Calculated properties

TiMoTe4 (P-6m2), In substituting for Mo, 1 in 4; LDA; D(E) averaged from about 0.4 eV below to about 0.4 eV above E_F: 0.696 states/eV per atom
InNbSi2 (#160), (11-20) surface, t_film = 6.9 Å; LDA (remark: doubtful: it includes the strain energy of another functional's geometry); surface energy γ: 1.2 J m-2
GaAl2H9 (P-3m1); PBE; D(E) averaged from about 0.4 eV below to about 0.4 eV above E_F: 0.041 states/eV per atom
GeBi2Te4 (#160), isolated sheet, 1 layer thick; LDA (remark: doubtful); EA: 4.4 eV